With GGA-PBE, we obtain for HfNbTi2O8 (Pmmm) (+1% biaxial strain in the (100) plane) a max. atomic spin moment m_s of 0.174 μ_B, a strain energy E_s of 2.190 meV/atom and a mean in-plane normal stress in the tension-positive convention of 3.269 GPa.
Calculations on TiZr₂Se₆ (Immm) with HSE06 yield a max. atomic spin moment m_s of 0.910 μ_B.
With GGA-PBE, we obtain for Fe₂₁In₂P₆ (Fm3̄m) a max. atomic spin moment m_s of 2.940 μ_B.
Calculations on LiCoNbO₄ (P4₃22) with PBE+U yield a max. atomic spin moment m_s of 2.690 μ_B.
Calculations on MnFe4O7 (C2/c) with r²SCAN yield a max. atomic spin moment m_s of 4.470 μ_B.
With PBE+U, we obtain for SrY₂FeO₅ (P4/mbm) a max. atomic spin moment m_s of 3.680 μ_B.
With r2SCAN+rVV10, we obtain for MnCl₃ (R3) a max. atomic spin moment m_s of 4.345 μ_B.
Calculations on a sheet of MnTiCl6 (-1.2% biaxial strain in its plane) with GGA-PBE yield a max. atomic spin moment m_s of 4.323 μ_B.
Calculations on Cu₅MnO₄ (Aea2) with r²SCAN yield a max. atomic spin moment m_s of 4.350 μ_B.
With GGA-PBE, we obtain for ZrCr₃N₄ (Cmmm) (remark: not the ground state) a max. atomic spin moment m_s of 2.370 μ_B.
With rev-vdW-DF2, we obtain for MnFeBr₆ (R3) ((0001) plane strained biaxially by +1.2%) a max. atomic spin moment m_s of 3.586 μ_B, a strain energy E_s of 1.166 meV/atom and a mean in-plane normal stress in the tension-positive convention of 0.599 GPa.
Calculations on NaSr₂MnAs₃ (Cm) with GGA-PBE yield a max. atomic spin moment m_s of 3.470 μ_B.
With GGA-PBEsol, we obtain for an isolated sheet of Cr₂PbGeI₂ (biaxially strained in plane by +0.5%) a max. atomic spin moment m_s of 3.632 μ_B.
With r²SCAN, we obtain for La4TlNiO8 (Cmmm) a max. atomic spin moment m_s of 1.410 μ_B.
With r²SCAN, we obtain for Fe2VF9 (P-3m1) a max. atomic spin moment m_s of 4.220 μ_B.
Calculations on Hg₂TiMnO₆ (P4/mmm) with PBE+U yield a max. atomic spin moment m_s of 3.253 μ_B.